RPBE//rev-vdW-DF2 run on H2* → 2 H* on Al-terminated Al3Ta(110) with 8.6 Cl atoms per nm² preadsorbed, 1.4 nm² cell (remark: the surface itself rearranges; the layer has a lower arrangement that the search missed; may include a further rebuilding of the surface; the saddle is mainly another motion than the bond's breaking) finished: barrier height from the adsorbed reactant to the transition state = 0.97 eV
BEEF-vdW on rescaled rev-vdW-DF2 geometries run on Ir on one top-plane Si site of the Si-terminated hexagonal MoSi2(10-11) surface (remark: the same calculation in rev-vdW-DF2 missed its lab check on pure metals; metastable, as a structure with a displaced host atom lies lower) finished: substitution energy of Ir for Si relative to bulk Ir and bulk Si = 1.22 eV, E_segr from a like site at 4.5 Å depth to this site (negative if exothermic) = -0.59 eV
PBE0-D3(BJ)//ωB97X-D3(BJ) run on gas-phase dissociative electron attachment e⁻ + La(NH2)(NMe2)2 → La(NMe2)2 + NH2⁻ (remark: not checked against measurements) finished: thermochemical reaction threshold ΔE(0 K) = 3.30 eV
PBEsol ΔSCF on r2SCAN geometries run on alpha-quartz SiO2, Zr–Cu complex (Zr_{Si}–Cu_{i}), charge +1, atom: O with 1 Si at 1.63 Å, 1 Zr at 2.00 Å and 1 Cu at 2.04 Å, 2.0 Å from the defect (remark: such values missed their lab check) finished: change in oxygen 1s binding energy from its perfect-crystal value = 0.55 eV
PBEsol on r2SCAN+rVV10 geometries run on unsupported ultrathin film of rutile-phase TiO2 (P42/mnm) consisting of 6 cation planes parallel to (110), 2×1 cell, bare, doped with 2 In for Ti and 1 O vacancy per 38 Å² cell, dopants in the outermost cation layer (remark: the same calculation in r2SCAN+rVV10 missed its lab check) finished: E_seg of In from mid-film, negative = favorable = -0.413 eV per In
r2SCAN+rVV10 run on θ-TaN(0001), with a full layer of NH in the places of the next N, reaction N-Ta(NtBu)(NEt2)2* + NH2 → N-Ta(NtBu)(NEt2)(NEtCHMe)* + NH3 (hydrogen abstraction by a radical; following N-H* + Ta(NtBu)(NEt2)3 → N-Ta(NtBu)(NEt2)2* + HNEt2; the grafted Ta is bonded to one N of the surface), 0.89 nm² cell (remark: not checked against measurements) finished: activation barrier relative to the adsorbed state = 0.03 eV
harmonic transition-state theory on RPBE//rev-vdW-DF2 run on reaction Rh(C2H4)2(Cp)* → Rh(cyclo[CCHCHCHCH])(C2H4)2* + H* on Rh(111) (remark: an adsorbate's ring lies on the surface, and has nearly left its metal) finished: common logarithm of the rate constant of the back reaction in s⁻¹ per site, at 300 °C and unit coverages = 0.3
HSE06 hybrid DFT run on cubic MgZn3Se4 in P-43m, Sr at the Zn position, an ordered alloy, with the pure elements as reservoirs (remark: not checked against measurements) finished: formation energy with the Fermi level at midgap = -1.21 eV, most stable charge state with the Fermi level at midgap = 0.00 e, E_form at the VBM (q = 0) = -1.21 eV
r2SCAN with half a core hole run on amorphous Ga-Zn oxide (Ga:Zn = 2:1), O atom (of those within 4 Å) whose 1s level changes most at an O vacancy (charge 0) (remark: such values missed their lab check; a learned potential made the glass; some sites include a lasting rearrangement of the glass) finished: O K-edge XANES onset at 0.25 Mb (mean of the 3 sites with 1 Ga and 3 Zn nearest neighbours, broadened by 1 eV, energy scale aligned to the measured ZnO peak) = 532.09 eV, O K-edge NEXAFS centroid position (528 to 548 eV, broadened by 1 eV, energy axis calibrated on the experimental ZnO peak, mean of 32 absorbing sites) = 539.10 eV, O K-edge XANES centroid energy (min. of 32 sites, range 528–548 eV, broadening 1 eV, calibrated to the expt. ZnO peak) = 538.56 eV, highest O K-edge XAS centroid among 32 sites (528–548 eV window, 1 eV broadening, aligned to the experimental peak of ZnO) = 539.72 eV, 1-sigma spread of the intensity-weighted mean energy of the O K-edge absorption over 32 sites = 0.26 eV, normalized first moment of the O K-edge XAS (528 to 548 eV, 1 eV broadening, aligned to the measured ZnO peak), averaged across the 11 sites with bonds to 2 Ga and 1 Zn = 539.14 eV
HSE06 on r2SCAN geometries run on amorphous Ga-Zn oxide (Ga:Zn = 1:1), Ga atom (with a share of the trapped electrons; neighbours O at 1.88 and 1.92 Å; H at 1.69 Å; nearest metal Ga at 2.47 Å; 1.09 Å from the defect) at an O vacancy holding one H (charge -1; as H on metal; the missing O was bonded to 2 Ga and 2 Zn; nearest metals Ga at 1.1 Å, Ga at 1.7 Å, Zn at 2.3 Å, Zn at 2.4 Å and Zn at 3.5 Å) (remark: such values missed their lab check; a learned potential made the glass; metals trap two of the electrons) finished: ⁷¹Ga quadrupolar coupling constant C_Q = 14.0 MHz, electric-field-gradient (EFG) asymmetry η = 0.52
ωB97M-V/C-PCM//B3LYP-D4 run on aqueous cleavage of the Ge-Ge bond of Ge(OH)-Ge at a corner of a ten-atom cage cut from germanium and capped with H, as on a (111) face (a cluster model of germanium) by F⁻, 3 further explicit waters, etchant at 1 mol/L, direct path with no adduct (remark: this method missed its lab check; the change with temperature is unreliable; ωB97M-V's barriers for Ge and SiGe are far above those from measured etch rates) finished: log10 of the per-bond transition state theory rate in s⁻¹ at 80 °C in 1 M etchant = -8.4
r2SCAN on HSE06 geometries run on β-Ga2O3 in C2/m, S at the O position, charge +3, spin 1/2, on the O site with 3 Ga at a mean 1.91 Å, about C1 symmetry, nucleus: Ga with 5 O at 1.89 to 2.03 Å and 1 S at 2.51 Å, 2.51 Å from the atom with the most spin (remark: this charge is never the stable one; the sign means little, as η is near 1) finished: CQ(⁶⁹Ga) = -10.0 MHz
r2SCAN-D4/SMD//B3LYP-D4 run on Ge–Si bond-breaking reaction in the etching of SiGe by aqueous HF2⁻ with NH4⁺, modeled by the GeH2(OH)-SiH3 cluster, 3 further explicit waters, etchant at 1 mol/L, its parts already together, direct path with no adduct (remark: this method missed its lab check) finished: Gibbs free energy of the reactant complex relative to the separated reactants at 25 °C = 18.0 kJ mol⁻¹, free-energy barrier from the separated reactants for Ge–F bond formation and Ge–Si bond cleavage with hydrogen transfer at 25 °C = 142.8 kJ mol⁻¹, G(product complex) − G(separated reactants) at 25 °C = -12.7 kJ mol⁻¹
r2SCAN with half a core hole run on amorphous In-Zn oxide (In:Zn = 2:1), O atom (neighbours Zn at 2.05 Å (which has 5 O), In at 2.09 Å (6 O), Zn at 2.10 Å (5 O), In at 2.13 Å (6 O)), defect-free, quenched sample 1, 1 eV broadening, energy scale calibrated to ZnO's measured peak (remark: such values missed their lab check; a learned potential made the glass) finished: O K-edge absorption threshold (taken at a cross-section of 0.25 Mb) = 531.59 eV, center of gravity of the O K-edge absorption from 528 to 548 eV = 538.56 eV, photon energy of the 1st of 4 absorption maxima at the oxygen K edge = 533.5 eV, O K-edge absorption peak energy (2nd of 4 peaks) = 536.4 eV, O K-edge absorption peak energy (3rd of 4 peaks) = 539.6 eV, O K-edge XANES peak energy (peak 4 of 4) = 541.7 eV
DFT (PBEsol) run on OH-terminated monoclinic HfO2(001) (7.6 bridging OH nm⁻²), band of the Mo-O stretch of O bonded to Hf and Mo (one mode per cell) at the reacting site before the step O-H* + O-MoO2Cl* → (O)2MoO2* + HCl (earlier: MoO2Cl2 binds at O-H and loses Cl as HCl), 1.1 nm² cell (remark: such values missed their lab check in r2SCAN+rVV10) finished: harmonic frequency = 863 1/cm
r2SCAN+rVV10 run on hydroxylated (001)-oriented monoclinic ZrO2 with 7.5 bridging OH nm⁻², plus 1.9 adsorbed HF nm⁻², 1.07 nm² cell (remark: from a provisional projection) finished: average Zr-O back-bond ICOHP before surface modification (bonds that stay intact, surface Zr that receives 1 added F) = -4.60 eV, average Zr-O back-bond ICOHP after surface modification (unbroken bonds, surface Zr with 1 added F) = -3.93 eV
r2SCAN+rVV10 run on clean Ge(111)-2×2 with adatoms, reaction B(CH3)3(g) → B(CH3)2* + CH3* (dissociative adsorption; B(CH3)2 goes to the Ge rest atom and CH3 to the Ge adatom) at an adatom and the nearest rest atom (bare Ge and bare Ge), 1.66 nm² cell finished: ΔE_ZPE of the intrinsic activation barrier (adsorbed state → TS) = -0.04 eV, zero-point vibrational energy (ZPVE) correction to the TS energy, relative to the separated reactants = -0.04 eV, zero-point correction to E_ads before reaction = 0.00 eV, ZPE contribution to the overall reaction energy, from the separated reactants to the product = 0.00 eV
r2SCAN molecular dynamics run on GaN(0001) covered with ¾ Cl per top-layer Ga, one impact of a neutral 15 eV Ar atom, incident along the normal, aimed at a point 0.1 Å from the highest Ga atom, on a line that passes 1.78 Å from Cl 1.8 Å above the top and 1.85 Å from Cl 1.8 Å above the top, slab at 0 K, depths below the host's highest atom, negative above it (remark: one trajectory, not a mean) finished: r(projectile–nearest atom) at t = 1.3 fs = 3.70 Å, r(projectile–nearest atom) at t = 8.9 fs = 3.15 Å, r(projectile–nearest atom) at t = 16.6 fs = 2.64 Å, r(projectile–nearest atom) at t = 24.8 fs = 2.26 Å, r(projectile–nearest atom) at t = 30.4 fs = 2.15 Å, r(projectile–nearest atom) at t = 34.6 fs = 2.17 Å
DD-RSH-CAM run on tetragonal GaAlSb2 in P-4m2, W interstitial, an ordered alloy (remark: a lower state may be missing; this method missed its lab check on levels) finished: zero-phonon transition energy for electron capture by the q = +1 defect = 0.64 eV, reorganization energy for electron capture by the q = +1 defect = 0.08 eV, vertical emission energy for radiative electron capture by the +1 state = 0.56 eV, 300 K emission peak width (FWHM) for capture of a CBM electron by the +1 charge state = 0.15 eV
r2SCAN meta-GGA run on amorphous oxide with a metal composition of In:Ga:Zn = 5:1:6, O atom (bonded to 1 In and 2 Zn; 3.97 Å from the defect) at interstitial H (charge +1; as a hydroxyl; nearest metals In at 2.4 Å, Zn at 2.5 Å, In at 2.6 Å, In at 2.7 Å and In at 3.0 Å) (remark: not checked against measurements; a learned potential made the glass; without the cell's charged background, about 0.2 eV higher per unit of positive charge; with the core hole its sign may differ) finished: initial-state ΔBE(O 1s) vs. the O mean in the defect-free film = -0.05 eV, initial-state O 1s core-level binding energy shift relative to the same atom in the defect-free structure = 0.09 eV
r2SCAN ΔSCF on r2SCAN+rVV10 geometries run on adsorbate-free wurtzite-type ZnO(10-10), surface Zn atom (bonded to 3 O, and to Cl of the adsorbate; 0.1 Å below the adsorbate-free surface's top heavy atom) beside the adsorbed product of the step TiCl3* → TiCl2* + Cl* (earlier: TiCl4 dissociates at its bond to Cl), coverage 0.75 per nm² (remark: its lab check passed, but had no case like this; its calibration, in a metal, may not carry over; the product may have lower forms) finished: binding energy Eb of the zinc 2p3/2 level with respect to the vacuum level of the surface without adsorbates (calibrated to one measured line) = 1027.08 eV
HISS run on interstitial H near the interface of nitrided SiO2 on Si0.75Ge0.25(110) strained to Si, 0.5 Å into the amorphous SiO2 from interface 1, bonded to 1 N at charge +1, bonded to 1 Si at charge -1 (remark: one site in one model; shallow levels aren't counted) finished: charge state with the lowest formation energy at every Fermi level in the Si0.75Ge0.25 gap = 1 e
r2SCAN meta-GGA run on an extra Co atom in amorphous SiO2 of ordinary density, built by bond switching, Fermi level at mid-gap (remark: not checked against measurements; the glass is a bond-switching model) finished: most stable charge state = 1 e
rev-vdW-DF2 run on H-covered Si(001)-2×1, band of the Sn-H stretch of SnH bonded to three Si (one mode per cell) at the reacting site before the step H* + H* → H2(g) (at neighbouring atoms of two dimers in one row (Si-H and Sn-H)), 2.4 nm² cell finished: mean bond length ⟨r⟩ of the stretching bonds = 1.731 Å